Computed values

r²SCAN predicts that tetragonal V$_3$As$_2$ (space group P4/m, no. 83) (-4.5% isotropic strain within the (110) plane) (remark: doubtful) has a net magnetization of 0.18 Bohr magnetons per atom.

GGA-PBEsol gives VIrSi (space group P-62m) a net magnetization of 0.36 Bohr magnetons per atom.